{"formula": "amorphous InGaZnO4 (cooled at 270 K/ps)", "case": "Zn atom (bonded to 4 O; to 3 O without the defect; 2.83 Å from the defect) at interstitial H (charge -1; as a hydroxyl; nearest metals Zn at 2.6 Å, Zn at 2.7 Å, Zn at 2.8 Å, In at 2.9 Å and In at 3.3 Å)", "xc": "LAK on r2SCAN geometries", "remark": "such values missed their lab check; a learned potential made the glass; metals trap two of the electrons, and in HSE06 such forms are almost never as stable as charge +1; includes a lasting rearrangement of the glass", "⁶⁷Zn C_Q [MHz]": -33.6}
{"formula": "amorphous Ga-Zn-O with Ga:Zn = 1:5", "case": "Zn atom (bonded to 4 O; 2.45 Å from the defect) at interstitial H (charge +1; as a hydroxyl; nearest metals Zn at 2.4 Å, Zn at 2.6 Å, Zn at 2.6 Å, Zn at 2.6 Å and Zn at 2.7 Å)", "xc": "HSE06 on r2SCAN geometries", "remark": "such values missed their lab check; a learned potential made the glass", "⁶⁷Zn C_Q [MHz]": -11.6}
{"formula": "amorphous multicomponent oxide with In, Ga and Zn cations in a mole ratio of 1:1:4", "case": "Zn atom (bonded to 4 O; 3.40 Å from the defect) at an O vacancy (charge +2; the missing O was bonded to 1 In and 3 Zn; nearest metals Zn at 2.4 Å, Zn at 2.4 Å, Zn at 2.4 Å, In at 2.6 Å and Zn at 3.1 Å)", "xc": "HSE06 on r2SCAN geometries", "remark": "such values missed their lab check; a learned potential made the glass; includes a lasting rearrangement of the glass", "⁶⁷Zn C_Q [MHz]": 20.1}
{"formula": "amorphous In-Zn oxide (In:Zn = 1:3)", "case": "Zn atom (bonded to 4 O; 3.68 Å from the defect) at interstitial H (charge -1; as a hydroxyl; nearest metals In at 2.4 Å, Zn at 2.5 Å, Zn at 2.6 Å, Zn at 2.8 Å and Zn at 2.9 Å)", "xc": "LAK on r2SCAN geometries", "remark": "such values missed their lab check; a learned potential made the glass; it may ionize in a larger cell; metals trap two of the electrons, and in HSE06 such forms are almost never as stable as charge +1; includes a lasting rearrangement of the glass", "⁶⁷Zn C_Q [MHz]": 15.7}
{"formula": "amorphous multicomponent oxide with In, Ga and Zn cations in a mole ratio of 1:3:2", "case": "Zn atom (bonded to 3 O and 1 H; to 3 O without the defect; 1.69 Å from the defect) at interstitial H (charge -1; as H on metal; nearest metals Zn at 1.7 Å, Zn at 1.7 Å, Zn at 2.4 Å, Zn at 3.1 Å and In at 3.1 Å)", "xc": "LAK on r2SCAN geometries", "remark": "such values missed their lab check; a learned potential made the glass; usually not the lowest form at this charge; the sign means little, as η is near 1", "⁶⁷Zn C_Q [MHz]": -15.3}
{"formula": "amorphous multicomponent oxide with In, Ga and Zn cations in a mole ratio of 2:1:1", "case": "Zn atom (bonded to 5 O; to 4 O without the defect; 2.99 Å from the defect) at an O vacancy (charge +2; the missing O was bonded to 2 In and 1 Ga; nearest metals In at 2.2 Å, Ga at 2.7 Å, Zn at 2.7 Å, In at 2.7 Å and Zn at 3.0 Å)", "xc": "HSE06 on r2SCAN geometries", "remark": "such values missed their lab check; a learned potential made the glass", "⁶⁷Zn C_Q [MHz]": 22.9}
{"formula": "amorphous multicomponent oxide with In, Ga and Zn cations in a mole ratio of 1:3:6", "case": "Zn atom (bonded to 4 O at 1.94 to 2.09 Å), no defects, quench #2", "xc": "r2SCAN", "remark": "such values missed their lab check; a learned potential made the glass", "⁶⁷Zn C_Q [MHz]": 37.5, "quadrupolar asymmetry": 0.53}
{"formula": "amorphous In-Zn oxide (In:Zn = 1:2)", "case": "Zn atom (bonded to 4 O; 3.32 Å from the defect) at an O vacancy (charge 0; the missing O was bonded to 1 In and 3 Zn; nearest metals In at 1.9 Å, Zn at 2.0 Å, Zn at 2.5 Å, Zn at 2.6 Å and Zn at 3.3 Å)", "xc": "r2SCAN", "remark": "such values missed their lab check; a learned potential made the glass; the structure isn't a minimum in HSE06; includes a lasting rearrangement of the glass; the sign means little, as η is near 1", "⁶⁷Zn C_Q [MHz]": -10.6, "quadrupolar asymmetry": 0.97}
{"formula": "amorphous In-Zn-O with In:Zn = 1:5", "case": "Zn atom (bonded to 3 O; to 4 O without the defect; 1.85 Å from the defect) at an O vacancy (charge 0; the missing O was bonded to 4 Zn; nearest metals Zn at 1.5 Å, Zn at 1.8 Å, Zn at 2.0 Å, Zn at 2.4 Å and Zn at 3.2 Å)", "xc": "r2SCAN", "remark": "such values missed their lab check; a learned potential made the glass", "⁶⁷Zn C_Q [MHz]": 18.3, "quadrupolar asymmetry": 0.75}
{"formula": "amorphous Ga-Zn-O with Ga:Zn = 2:1", "case": "Zn atom (bonded to 4 O; 2.54 Å from the defect) at interstitial H (charge +1; as a hydroxyl; nearest metals Zn at 2.2 Å, Zn at 2.4 Å, Zn at 2.5 Å, Ga at 2.7 Å and Zn at 2.9 Å)", "xc": "LAK on r2SCAN geometries", "remark": "such values missed their lab check; a learned potential made the glass", "⁶⁷Zn C_Q [MHz]": 23.3}
{"formula": "amorphous multicomponent oxide with In, Ga and Zn cations in a mole ratio of 2:1:2", "case": "Zn atom (bonded to 4 O; 2.32 Å from the defect) at interstitial H (charge -1; as a hydroxyl; nearest metals Zn at 2.3 Å, In at 2.5 Å, Zn at 2.5 Å, In at 2.6 Å and Ga at 2.7 Å)", "xc": "r2SCAN", "remark": "such values missed their lab check; a learned potential made the glass; it may ionize in a larger cell; metals trap two of the electrons, and in HSE06 such forms are almost never as stable as charge +1; includes a lasting rearrangement of the glass", "⁶⁷Zn C_Q [MHz]": 22.5, "quadrupolar asymmetry": 0.78}
{"formula": "amorphous multicomponent oxide with In, Ga and Zn cations in a mole ratio of 1:1:2", "case": "Zn atom (bonded to 4 O; 3.63 Å from the defect) at an O vacancy holding one H (charge +1; as H on metal; the missing O was bonded to 1 In, 1 Ga and 2 Zn; nearest metals Zn at 1.9 Å, Ga at 1.9 Å, In at 2.2 Å, Zn at 2.4 Å and In at 3.4 Å)", "xc": "r2SCAN", "remark": "such values missed their lab check; a learned potential made the glass", "⁶⁷Zn C_Q [MHz]": 15.5, "quadrupolar asymmetry": 0.87}